First-principles data

Q: What does r2SCAN meta-GGA give for Gd2SnSe5 (Pbam, #55)?
A: The G is 37 GPa and the Young's modulus is 94 GPa.

Task: estimate the r2SCAN+rVV10 result for cryolite-type Na3CuF6 (P21/c).
Answer: G 29 GPa and Young's modulus 74 GPa

Q: What does r2SCAN meta-GGA give for CaMoN2 (P63/mmc)?
A: The G is 162 GPa and the Young's modulus is 395 GPa.

Q: What does r2SCAN+rVV10 give for FeTe (Cmme)?
A: The G is 18 GPa and the Young's modulus is 42 GPa.

Task: estimate the DFT (PBEsol) result for MnFe3Si4 (R3, #146).
Answer: G 147 GPa and Young's modulus 367 GPa

Task: estimate the r2SCAN+rVV10 result for La3Pd5Si (Imma, #74).
Answer: G 27 GPa and Young's modulus 75 GPa

Task: estimate the DFT-LDA result for Sn2Sb2Te5 (P-3m1, #164).
Answer: G 29 GPa and Young's modulus 73 GPa

Q: What does r2SCAN meta-GGA give for CsPt (P6_3/mmc, #194)?
A: The G is 11 GPa and the Young's modulus is 31 GPa.

Task: estimate the r2SCAN meta-GGA result for AgSn2Sb3 (Immm, #71).
Answer: G 23 GPa and Young's modulus 61 GPa

Q: What does r2SCAN meta-GGA give for Ca16FeSi7O32 (P1, #1)?
A: The G is 55 GPa and the Young's modulus is 141 GPa.

Q: What does r2SCAN meta-GGA give for CuAlP2S6 (P2_1/c, #14)?
A: The G is 18 GPa and the Young's modulus is 46 GPa.

Task: estimate the r2SCAN meta-GGA result for Sc2O (I4_1/amd, #141).
Answer: G 74 GPa and Young's modulus 185 GPa

Task: estimate the r2SCAN+rVV10 result for K2HgTe2 (Ibam, #72).
Answer: G 7 GPa and Young's modulus 18 GPa

Q: What does r2SCAN meta-GGA give for Ti7NbN8 (Fm-3m)?
A: The G is 197 GPa and the Young's modulus is 485 GPa.

Q: What does r2SCAN meta-GGA give for Mg3Si2 (P4/mbm)?
A: The G is 39 GPa and the Young's modulus is 98 GPa.

Q: What does r2SCAN meta-GGA give for PrCoSb2 (P4/nmm, #129)?
A: The G is 40 GPa and the Young's modulus is 102 GPa.